Calculations on monoclinic lanthanum tantalate with r2SCAN with the gap of HSE06, with independent particles yield a highest principal refractive index at 633 nm of 2.15.

With r2SCAN with the gap of HSE06, with independent particles, we obtain for LiSnBr₃ (space group R3c) a highest principal refractive index at 633 nm of 2.15.

Calculations on B1 magnesium sulfide (gap: own, wavelength: 633, height: 127) with r2SCAN+rVV10, with independent particles yield a highest principal refractive index at 633 nm of 2.35.